DFT results

- (010) monoclinic PbSiGe2 surface (Cm), slab thickness = 4.2 Å: PBE E_vac − E_VBM 4.59 eV
- ZrSnS2Te2, two-dimensional (2D) nanosheet: HSE03 calculated energy gap 0.00 eV
- KBa3 (P63/mmc): r²SCAN formation enthalpy 0.11 eV per atom
- (11-20) theta-TaN surface (P-6m2), slab thickness = 7.4 Å: WC work function Φ 4.18 eV [expt.: TaN (phase not stated): work function 4.3 eV (film, approximate, gate metal)]
- Ti, (001) film, about 12 Å thick, with Fe for the outermost Ti: PBE work function Φ 4.11 eV
- MnFe2Ni (P4/mmm): PET-OMat-S (machine-learned potential) lowest zone-centre optic mode frequency (negative when imaginary) 154.4 1/cm
- MgHgBr4, two-dimensional (2D) nanosheet: PBEsol EA 4.92 eV
- YAgSe2 (P3m1): LDA harmonic mean of the directional hole effective masses 0.359 m_e, Hill shear modulus 16.68 GPa, VRH Young's modulus 46.35 GPa, stiffness matrix element C11 105.8 GPa, stiffness matrix element C12 54.75 GPa
- trigonal SnGeS4 (P3m1), Ge_i⁰ center, supercell size: 24 atoms, reference: pure elements: optB86b-vdW (remark: doubtful: it includes the strain energy of another functional's geometry) energy of formation 0.12 eV
- (100) orthorhombic HfVO4 surface (Cmmm), slab thickness = 9.8 Å: MACE-MPA-0 (machine-learned potential) surface energy σ 0.53 J/m2
- pyrite-type GeO2, V_O⁰ center, periodic cell with 24 atoms: HSE06 calculated largest gap near E_F 1.899 eV, calculated highest occupied to lowest unoccupied eigenvalue gap 1.899 eV [expt.: undoped GeO2 (rutile, P42/mnm): optical gap 5.35 eV (direct-allowed transition)]
- monoclinic Ta2PdS6 (C2/m), two-dimensional (2D) nanosheet, N = 2 layers: rev-vdW-DF2 cleavage energy E_cl 0.38 J/m2
- (11-20) hexagonal TaNbC2 surface (P-6m2), slab thickness = 3.7 Å: BLYP density of electronic states g(E) within roughly 0.2 eV on either side of the Fermi level 0.300 states/eV per atom
- 1T-TiS2, Al_Ti center, site fraction 1/9: GFN1-xTB (tight binding) (remark: doubtful: it relaxed to a cell whose proportions differ from the given one's by over 8%) density of electronic states g(E) within roughly 0.4 eV on either side of the Fermi level 0.524 states/eV per atom
- (11-20) NiAs-type NiSb surface, slab thickness = 7.8 Å: LDA work function Φ 4.88 eV
- (11-20) trigonal CuAlNCl surface (P3m1), slab thickness = 9.7 Å: PBE+D3 calculated energy gap 1.44 eV
- (110) tetragonal YScN2 surface (P4/mmm), slab thickness = 9.5 Å: PBE surface energy σ 0.90 J/m2
- (10-11) rhombohedral GeSb2Te4 surface, slab thickness = 7.5 Å: PBE (remark: doubtful) density of electronic states g(E) within roughly 0.2 eV on either side of the Fermi level 0.639 states/eV per atom
- HfTeSe (P3m1): PBE (remark: doubtful: it includes the strain energy of another functional's geometry) mixing energy relative to HfSe2 and HfTe2 in the P-3m1 structure -2.274 meV/atom
- orthorhombic HfZr3N4 (Cmmm), P_N center (next to 2 Hf and 4 Zr), 12.5% P doping: r²SCAN a-axis length 6.619 angstrom, b 9.345 angstrom, unit-cell parameter c 3.300 angstrom, mean distance between the dopant and its 6 nearest neighbours 2.481 angstrom, lattice volume change on a per-atom basis 6.945 %
- rhombohedral GeSi3C3Sn (R3m), H_i⁰ center, periodic cell with 32 atoms: r²SCAN density of electronic states g(E) within roughly 0.4 eV on either side of the Fermi level 0.078 states/eV per atom
- (100) orthorhombic MgCdF4 surface (Cmmm), slab thickness = 3.5 Å: LDA E_vac − E_VBM 7.01 eV
- hexagonal HfZr5N6 (P-6m2): LDA density of electronic states g(E) within roughly 0.4 eV on either side of the Fermi level 0.261 states/eV per atom
- rhombohedral LuTlPI (R3m), two-dimensional (2D) nanosheet, N = 3 layers: PBEsol calculated lowest direct bandgap 1.046 eV